Simulation summary

Compound; Symmetry; System; Functional; Result
SrAg3Ga2; P6/mmm; on the lattice of SrPt3Ga2; SCAN; DOS within ~0.2 eV of E_F 0.470 states/eV per atom
NiPS; P3m1; -; rVV10; "DOS within ~0.2 eV of E_F 0.402 states/eV per atom; average electron speed at the Fermi level 5.805 10⁵ m/s"
Au2Ag3; R-3m, #166; at the lattice parameters of Ni2Ag3; PBEsol; DOS within ~0.2 eV of E_F 0.243 states/eV per atom
MgAg2SbS4; I-42m, #121; at the lattice parameters of MgCu2SbS4; PBEsol; DOS within ~0.2 eV of E_F 0.330 states/eV per atom
CuPd2Sn; Fm-3m, #225; -; PBEsol; "DOS within ~0.2 eV of E_F 0.385 states/eV per atom; average electron speed at the Fermi level 9.127 10⁵ m/s"
HfPt6Ga; P4/mmm, #123; -; WC; DOS within ~0.2 eV of E_F 0.535 states/eV per atom
ZrTaW8; P-1, #2; -; rev-vdW-DF2; DOS within ~0.2 eV of E_F 0.458 states/eV per atom
Bi2GeS; I-42d, #122; at the lattice parameters of Tl2GeS; PBEsol+D3(BJ); DOS within ~0.2 eV of E_F 0.518 states/eV per atom
CuO; P4_2/mmc, #131; -; SCAN+rVV10; "DOS within ~0.2 eV of E_F 0.547 states/eV per atom; average electron speed at the Fermi level 2.998 10⁵ m/s"
In4BiSb2Se; I-42m; -; HSE06; DOS within ~0.2 eV of E_F 0.231 states/eV per atom
CaLaSi2; Amm2, #38; -; LDA; "DOS within ~0.2 eV of E_F 0.601 states/eV per atom; average electron speed at the Fermi level 3.166 10⁵ m/s"
ScGa3Al2; P-3m1; on the lattice of YGa3Al2; r2SCAN-L; DOS within ~0.2 eV of E_F 0.233 states/eV per atom
TaRu2Si; P4/mmm, #123; -; PBEsol; "DOS within ~0.2 eV of E_F 0.619 states/eV per atom; average electron speed at the Fermi level 4.715 10⁵ m/s; G_H 112.1 GPa; Hill Young's modulus E_H 296.7 GPa; elastic stiffness coefficient c11 448.3 GPa; elastic stiffness coefficient c12 171.9 GPa"
Mg2WCu3; P4/mmm, #123; -; r2SCAN+D3(BJ); DOS within ~0.2 eV of E_F 0.379 states/eV per atom
SrLiIn4Pd2; Immm, #71; -; LDA; DOS within ~0.2 eV of E_F 0.398 states/eV per atom
L12 Pt3Sn; Pm-3m, #221; under biaxial strain of -2% in the (001) plane; PBEsol+SOC; "DOS within ~0.2 eV of E_F 0.291 states/eV per atom; average electron speed at the Fermi level 2.734 10⁵ m/s"
ScTiAg4Al2; P4/mmm; -; optB88-vdW; DOS within ~0.2 eV of E_F 0.361 states/eV per atom
Ti4TaAg3; P4/mmm; -; SG4; DOS within ~0.2 eV of E_F 1.186 states/eV per atom
LaAlSi2; P-3m1, #164; -; HSE06; DOS within ~0.2 eV of E_F 0.271 states/eV per atom
HfZrB4; Immm; on the lattice of HfTaB4; HSE06; DOS within ~0.2 eV of E_F 0.086 states/eV per atom
Zr2N; P4_2/mnm, #136; -; PBEsol; "DOS within ~0.2 eV of E_F 0.522 states/eV per atom; direction-averaged Drude plasma frequency 4.056 eV; in-plane Drude plasma frequency 3.347 eV; Drude plasma energy ħω_p along the c axis 5.192 eV; orientation-averaged ρλ product 13.86 10⁻¹⁶ Ω m²; basal-plane resistivity scaling figure of merit (ρ_0λ) 20.34 10⁻¹⁶ Ω m²"
Mg4Pd2GaAl; P-6m2, #187; -; r2SCAN; DOS within ~0.2 eV of E_F 0.293 states/eV per atom
Rh3P2; P-4m2, #115; -; r2SCAN+SOC; DOS within ~0.2 eV of E_F 0.463 states/eV per atom
Ba2IrZnN; P4/mmm; -1% uniaxial strain along [110]; HISS; "DOS within ~0.2 eV of E_F 0.416 states/eV per atom; strain energy 0.220 meV per atom; σ_uniaxial (tensile > 0) -0.360 GPa"